Computed values

Q: What does r2SCAN with HSE06 band edges give for an O vacancy defect in γ-tellurium(IV) oxide (4a site, fractional coordinates 0.23, 0.36, 0.54, growth limit where the defect forms most readily) (remark: further charges may be stable)?
A: The formation energy in the +2 charge state with the Fermi level at the valence band maximum is -2.71 eV, the formation energy in the +1 charge state with the Fermi level at the valence band maximum is -0.61 eV and the formation energy in the 0 charge state with the Fermi level at the valence band maximum is 1.18 eV.

Q: What does r2SCAN+rVV10 with HSE06 band edges give for a native Ta interstitial in Ta<sub>2</sub>PdS<sub>6</sub> (tantalum palladium sulfide) (#12) (optimal growth conditions for forming the defect) (remark: further charges may be stable)?
A: The formation energy in the +5 charge state with the Fermi level at the valence band maximum is 1.46 eV, the formation energy in the +4 charge state with the Fermi level at the valence band maximum is 1.33 eV, the formation energy in the +3 charge state with the Fermi level at the valence band maximum is 1.39 eV and the formation energy in the +2 charge state with the Fermi level at the valence band maximum is 1.58 eV.

Task: estimate the r2SCAN with HSE06 band edges result for interstitial S in monoclinic Cu2SiS3 (Cc) (in the growth that favours it most) (remark: further charges may be stable).
Answer: formation energy in the 0 charge state with the Fermi level at the valence band maximum 3.10 eV, formation energy in the -1 charge state with the Fermi level at the valence band maximum 5.04 eV and formation energy in the -2 charge state with the Fermi level at the valence band maximum 6.81 eV

Task: estimate the r2SCAN+rVV10 with HSE06 band edges result for substitutional Fe on the Mg site in AgMg<sub>2</sub>InSe<sub>4</sub> (silver magnesium indium selenide) (#121) (optimal growth conditions for forming the defect).
Answer: formation energy in the +1 charge state with the Fermi level at the valence band maximum -0.62 eV, formation energy in the 0 charge state with the Fermi level at the valence band maximum 0.31 eV and formation energy in the -1 charge state with the Fermi level at the valence band maximum 2.76 eV

Q: What does r2SCAN+rVV10 with HSE06 band edges give for H in an interstitial position in kermesite (antimony oxysulfide) (optimal growth conditions for forming the defect) (remark: further charges may be stable)?
A: The formation energy in the +1 charge state with the Fermi level at the valence band maximum is -0.47 eV and the formation energy in the -1 charge state with the Fermi level at the valence band maximum is 3.29 eV.

Q: What does r2SCAN with HSE06 band edges give for substitutional Ba on the Rb site in dirubidium tungstate (Rb<sub>2</sub>WO<sub>4</sub>) (#12) (4i site, fractional coordinates 0.01, 0, 0.24, growth regime where this defect forms most readily) (remark: further charges may be stable)?
A: The formation energy in the +1 charge state with the Fermi level at the valence band maximum is -4.11 eV, the formation energy in the 0 charge state with the Fermi level at the valence band maximum is 0.36 eV and the formation energy in the -1 charge state with the Fermi level at the valence band maximum is 7.43 eV.

Task: estimate the r2SCAN with HSE06 band edges result for substitutional N on the O site in calcium pyrovanadate (Ca<sub>2</sub>V<sub>2</sub>O<sub>7</sub>) (#12) (Wyckoff 2c, x = 0, y = 0, z = 0.5, in the chemical potential limit that most favors the defect).
Answer: formation energy in the +3 charge state with the Fermi level at the valence band maximum -2.55 eV, formation energy in the +2 charge state with the Fermi level at the valence band maximum -1.73 eV and formation energy in the -1 charge state with the Fermi level at the valence band maximum 5.00 eV

Task: estimate the r2SCAN with HSE06 band edges result for substitutional Tb on the Ag site in orthorhombic silver indium disulfide (optimal growth conditions for forming the defect) (remark: further charges may be stable).
Answer: formation energy in the +2 charge state with the Fermi level at the valence band maximum -0.50 eV, formation energy in the +1 charge state with the Fermi level at the valence band maximum 1.01 eV and formation energy in the 0 charge state with the Fermi level at the valence band maximum 2.59 eV

Q: What does r2SCAN+rVV10 with HSE06 band edges give for a Cs vacancy defect in CsTbZnSe<sub>3</sub> (cesium terbium zinc selenide) (#63) (optimal growth conditions for forming the defect) (remark: further charges may be stable)?
A: The formation energy in the 0 charge state with the Fermi level at the valence band maximum is 1.52 eV and the formation energy in the -1 charge state with the Fermi level at the valence band maximum is 1.79 eV.

Q: What does r2SCAN with HSE06 band edges give for a native Mg interstitial in Mg<sub>6</sub>SeS<sub>5</sub> (#12) (optimal growth conditions for forming the defect) (remark: further charges may be stable)?
A: The formation energy in the +2 charge state with the Fermi level at the valence band maximum is -1.76 eV and the formation energy in the +1 charge state with the Fermi level at the valence band maximum is 1.23 eV.

Q: What does r2SCAN with HSE06 band edges give for substitutional S on the As site in VRuAs (vanadium ruthenium arsenide) (#216) (optimal growth conditions for forming the defect) (remark: further charges may be stable)?
A: The formation energy in the +1 charge state with the Fermi level at the valence band maximum is 0.99 eV and the formation energy in the 0 charge state with the Fermi level at the valence band maximum is 2.15 eV.

Q: What does r2SCAN with HSE06 band edges give for interstitial H in Li2O2 (P-62m) (in equilibrium with the phases into which the crystal would decompose) (remark: further charges may be stable)?
A: The formation energy in the +1 charge state with the Fermi level at the valence band maximum is 1.41 eV, the formation energy in the 0 charge state with the Fermi level at the valence band maximum is 1.01 eV and the formation energy in the -1 charge state with the Fermi level at the valence band maximum is 2.56 eV.

Q: What does r2SCAN with HSE06 band edges give for interstitial O in alpha-SrSiO3 (C2/c) (in the growth that favours it most)?
A: The formation energy in the +1 charge state with the Fermi level at the valence band maximum is 1.55 eV, the formation energy in the 0 charge state with the Fermi level at the valence band maximum is 2.51 eV, the formation energy in the -1 charge state with the Fermi level at the valence band maximum is 5.47 eV and the formation energy in the -2 charge state with the Fermi level at the valence band maximum is 8.61 eV.

Task: estimate the r2SCAN with HSE06 band edges result for substitutional Mg on the Ga site in stannite-type CuZn<sub>2</sub>GaS<sub>4</sub> (optimal growth conditions for forming the defect).
Answer: formation energy in the 0 charge state with the Fermi level at the valence band maximum 1.31 eV and formation energy in the -1 charge state with the Fermi level at the valence band maximum 1.42 eV

Task: estimate the r2SCAN with HSE06 band edges result for F on Se's site in Cu2CdSiSeS3 (Cm) (in the growth that favours it most).
Answer: formation energy in the +1 charge state with the Fermi level at the valence band maximum 0.26 eV, formation energy in the -1 charge state with the Fermi level at the valence band maximum 4.01 eV and formation energy in the -2 charge state with the Fermi level at the valence band maximum 6.43 eV

Task: estimate the r2SCAN with HSE06 band edges result for antisite Sc on the Ba sublattice in BaAgScS<sub>3</sub> (barium silver scandium sulfide) (#62) (optimal growth conditions for forming the defect) (remark: further charges may be stable).
Answer: formation energy in the +2 charge state with the Fermi level at the valence band maximum 0.96 eV, formation energy in the +1 charge state with the Fermi level at the valence band maximum 0.76 eV and formation energy in the 0 charge state with the Fermi level at the valence band maximum 2.38 eV

Q: What does r2SCAN+rVV10 with HSE06 band edges give for substitutional F on the Se site in orthorhombic BiSbSe<sub>3</sub> (#62) (Wyckoff 4c, x = 0.37, y = 0.25, z = 0.56, in the chemical potential limit that most favors the defect) (remark: further charges may be stable)?
A: The formation energy in the +1 charge state with the Fermi level at the valence band maximum is -0.32 eV and the formation energy in the -1 charge state with the Fermi level at the valence band maximum is 2.16 eV.

Q: What does r2SCAN with HSE06 band edges give for Sb on Si's site in β-Si3N4 (P63/m) (in the growth that favours it most)?
A: The formation energy in the +1 charge state with the Fermi level at the valence band maximum is 2.32 eV, the formation energy in the 0 charge state with the Fermi level at the valence band maximum is 5.67 eV, the formation energy in the -1 charge state with the Fermi level at the valence band maximum is 8.05 eV, the formation energy in the -2 charge state with the Fermi level at the valence band maximum is 13.12 eV and the formation energy in the -3 charge state with the Fermi level at the valence band maximum is 18.34 eV.

Task: estimate the r2SCAN with HSE06 band edges result for a P vacancy defect in chalcopyrite cadmium silicon diphosphide (optimal growth conditions for forming the defect) (remark: further charges may be stable).
Answer: formation energy in the -3 charge state with the Fermi level at the valence band maximum 8.18 eV

Task: estimate the r2SCAN+rVV10 with HSE06 band edges result for antisite Ga on the Sb sublattice in 2H-gallium(III) antimonide (optimal growth conditions for forming the defect) (remark: further charges may be stable).
Answer: formation energy in the -1 charge state with the Fermi level at the valence band maximum 1.09 eV and formation energy in the -2 charge state with the Fermi level at the valence band maximum 1.19 eV

Task: estimate the r2SCAN+rVV10 with HSE06 band edges result for substitutional S on the P site in K<sub>4</sub>BeP<sub>2</sub> (potassium beryllium phosphide) (#166) (optimal growth conditions for forming the defect) (remark: further charges may be stable).
Answer: formation energy in the +1 charge state with the Fermi level at the valence band maximum -0.46 eV

Q: What does r2SCAN with HSE06 band edges give for H in an interstitial position in SrBe<sub>2</sub>N<sub>2</sub> (strontium beryllium nitride) (#140) (optimal growth conditions for forming the defect)?
A: The formation energy in the +1 charge state with the Fermi level at the valence band maximum is -0.56 eV and the formation energy in the -1 charge state with the Fermi level at the valence band maximum is 3.87 eV.

Task: estimate the r2SCAN with HSE06 band edges result for a Te vacancy defect in sodium ditellurite (Na<sub>2</sub>Te<sub>2</sub>O<sub>5</sub>) (#15) (at (0.06, 0.5, 0.18), Wyckoff 8f, defect E<sub>form</sub> minimized over allowed chemical potentials).
Answer: formation energy in the +1 charge state with the Fermi level at the valence band maximum 2.46 eV, formation energy in the -2 charge state with the Fermi level at the valence band maximum 5.43 eV, formation energy in the -3 charge state with the Fermi level at the valence band maximum 8.52 eV and formation energy in the -4 charge state with the Fermi level at the valence band maximum 11.94 eV

Task: estimate the r2SCAN+rVV10 with HSE06 band edges result for substitutional Li on the Hg site in HgCd<sub>2</sub>S<sub>3</sub> (mercury cadmium sulfide) (#36) (optimal growth conditions for forming the defect) (remark: further charges may be stable).
Answer: formation energy in the +1 charge state with the Fermi level at the valence band maximum 0.99 eV and formation energy in the -1 charge state with the Fermi level at the valence band maximum 1.14 eV